diamond cubic Si, F_i–C_i pair, charge 0, spin 1/2, about Cs symmetry, nucleus: Si with 1 F at 1.66 Å, 1 C at 1.79 Å and 2 Si at 2.31 Å, 1.79 Å from the atom with the most spin by DD-PBE0 on HSE06 geometries (remark: sensitive to the k-mesh; the isotropic part lacks core polarization) → isotropic ²⁹Si hyperfine parameter A_iso 31.3 MHz, anisotropic ²⁹Si hyperfine constant b (A∥ = a + 2b) -0.17 MHz
a shorted capacitor of polar (Pca21) Hf0.5Zr0.5O2 (111) between Ru(0001) electrodes, 6 cation planes thick, ordered alloy, hcp Ru strained to fit the film, abrupt single-domain model, polarization counted from cubic fluorite, with Al in place of all the outermost cations and 1/2 O removed for each outermost cation at its top interface, polarized away from the top interface, planes counted from the interface that the polarization points away from by r2SCAN+rVV10 (remark: not checked against measurements) → local cation–anion polar displacement normal to the interface at cation plane 2 0.18 Å, local cation–anion polar displacement normal to the interface at cation plane 3 0.18 Å, local cation–anion polar displacement normal to the interface at cation plane 4 0.18 Å, local cation–anion polar displacement normal to the interface at cation plane 5 0.17 Å, local cation–anion polar displacement normal to the interface at cation plane 6 0.22 Å
glassy In2O3, In atom (bonded to 6 O; 3.72 Å from the defect) at an O vacancy holding one H (charge +1; as H on metal; the missing O was bonded to 3 In; nearest metals In at 2.0 Å, In at 2.2 Å, In at 2.5 Å, In at 3.2 Å and In at 3.7 Å) by HSE06 on r2SCAN geometries (remark: such values missed their lab check, which had only other elements; a learned potential made the glass) → ¹¹⁵In C_Q 356 MHz
P42/nmc-phase ZrO2 whose cation sites are 6.25% Mn and whose O sites are 3.12% vacant, the vacancies compensating the dopant, stress-free, one quasi-random Zr30Mn2O62 cell by HSE06 (remark: not checked against measurements) → theoretical band gap (counting any defect levels) 4.1 eV
wurtzite GaN with Sb on 4.17% of the cation sites, stress-free, one quasi-random Ga46Sb2N48 cell by PBEsol (remark: the same calculation in r2SCAN+rVV10 missed its lab check) → optical dielectric constant normal to the c-axis 6.35, ε∞ (E ∥ c) 6.60
one Ca interstitial in carbon-doped oxide (SiCOH) with a methyl-to-Si ratio of 1/3, charge +2, mean over cells by r2SCAN (remark: not checked against measurements; the glass is a bond-switching model) → barrier to diffuse 10 Å from its lowest-energy site 1.25 eV
single gas-phase pair of neutral C and Ar atoms, lowest electronic state found, relative to the separate atoms by scalar-relativistic r2SCAN (remark: not checked against measurements) → V(r = 0.35 Å) 766.3 eV, V(r = 0.4 Å) 550.1 eV, V(r = 0.45 Å) 409.2 eV, V(r = 0.5 Å) 314.6 eV, V(r = 0.6 Å) 198.4 eV, V(r = 0.7 Å) 123.3 eV
Sc2O3 with an amorphous structure, reaction Sc-O + H2O → Sc-OH + H-O of one molecule with one Sc-O bond, at one 2.31 Å bond picked as typical, with the attacked Sc bonded to 7 O, and the leaving O to 4 Sc at angles of 90°, 100° and 132° to the bond by PBE0-D3(BJ) on r2SCAN+rVV10 geometries (remark: barely checked against measurements; a learned potential made the glass; other bonds change too; probably about 0.2 eV too low, to judge by coupled cluster on molecules; the search is unsure in glasses with a metal; a higher saddle may lie on the way) → saddle-point energy (isolated molecule + pristine glass taken as zero) 1.54 eV